Calculated properties

* O1-nickel dioxide in P-3m1: HISS+SOC theoretical bandgap energy 3.01 eV
* Mg2LaSmCu4 in P-6m2, 1:1 superlattice: PBEsol+SOC theoretical bandgap energy 0.00 eV
* Co10CuPd in P-6m2, 2:2 superlattice: PBEsol+DMFT theoretical bandgap energy 0.00 eV
* Pt2CuIn in I4/mmm: TM theoretical bandgap energy 0.00 eV
* Cd3MgSe2S2 in R3m, 4:4 superlattice: DFT-HSE06 theoretical bandgap energy 1.72 eV
* Ir2In3 in P-3m1: DFT-PBEsol theoretical bandgap energy 0.00 eV
* Zr4IrCu in P4/mmm: DFT-PBEsol theoretical bandgap energy 0.00 eV
* ScCoBC in Pmm2, 2:2 superlattice: DFT-HSE06 theoretical bandgap energy 0.00 eV
* CsLuTe2 in R-3m: DFT-HSE06 theoretical bandgap energy 2.04 eV
* indium(III) phosphide in P42/mnm: SCAN0 theoretical bandgap energy 2.34 eV; vs experiment: InP (F-43m): band gap = 1.41 eV (direct)
* Zr4CoPt in I422: vdW-DF2 theoretical bandgap energy 0.00 eV
* Zr2CuAs2 in P63/mmc: DFT-HSE06 theoretical bandgap energy 0.00 eV
* SrC2 in C2/m: B3LYP theoretical bandgap energy 4.22 eV
* Ca2In2S5, 2D form, bilayer, 0° twist, S atop In: HSE06+D3 theoretical bandgap energy 1.83 eV
* Ir4In3Pb3 in P2/c, 2 + 2 superlattice: DFT-HSE06 theoretical bandgap energy 0.00 eV
* BeHgGe2As4 in I-4: DFT-HSE06 theoretical bandgap energy 0.87 eV
* cadmium(II) bromide, 2D form: r²SCAN+D3(BJ) theoretical bandgap energy 3.96 eV
* LaPdGa2 in Cmcm: DFT-PBEsol theoretical bandgap energy 0.00 eV
* LuScSe4 in P4/nmm, 2:2 superlattice: DFT-r2SCAN theoretical bandgap energy 0.00 eV
* Ti2PSe2, sheet, two layers, parallel, Se over Ti: HSE06+D3(BJ) theoretical bandgap energy 0.00 eV
* SrCaO2 in R-3m, 2 + 2 superlattice: evGW0@PBEsol theoretical bandgap energy 5.60 eV
* MnCo2Sn in Fm-3m: SOGGA theoretical bandgap energy 0.00 eV
* Nb10CuAg in Cmmm, 1 + 1 superlattice: mTASK theoretical bandgap energy 0.00 eV
* MnRuAs4 in P2/m: DFT-PBEsol theoretical bandgap energy 0.00 eV